crystal  system  method  remark  C_Q (e²qQ/h) of ¹¹⁵In [MHz]
InGaZnO4 (amorphous, quench rate = 270 K/ps)  In atom (bonded to 6 O at 2.15 to 2.33 Å), defect-free, melt-quenched sample 1  HSE06 on r2SCAN geometries  such values missed their lab check, which had only other elements; a learned potential made the glass; the sign means little, as η is near 1  161